Calculated properties

NpScNa₂S₄ in P2/m was studied in r²SCAN, where its formation energy per atom equals -1.9 eV per atom.
Within r²SCAN, Ni₉CaSi₂ in I4₁/amd is found to have a formation energy per atom of -0.4 eV per atom.
PaHg₄I₅ in I4/m was studied in r2SCAN+rVV10, where its formation energy per atom equals -0.5 eV per atom.
Nb2NiTe2Se4 in C2/m was studied in r2SCAN+rVV10, where its formation energy per atom equals -0.6 eV per atom.